DFT results

Crystal  Space group  Theory  Result
ScPdCu  I4mm  r2SCAN  electrons per atom (filled shells, Sc 3d) 1.8; band centre from the Fermi level (filled shells, Sc 3d) -2.14 eV; electrons per atom (filled shells, Pd 4d) 9.4; band centre from the Fermi level (filled shells, Pd 4d) -3.21 eV; electrons per atom (filled shells, Cu 3d) 9.7; band centre from the Fermi level (filled shells, Cu 3d) -2.81 eV
monoclinic C₁₂N₂Br₂F₈  P2₁/c, #14  r²SCAN+rVV10  electrons per atom (filled shells, F 2p) 5.2; band centre from the valence band top (filled shells, F 2p) -6.36 eV
tetragonal Ti₃Se  I-4, #82  r2SCAN  resistivity times mean free path along worst axis 44.7 ×10⁻¹⁶ Ω m²
LaZnAsSe  R-3m  r²SCAN+rVV10  electron mass (in the ab plane) 0.11 m_e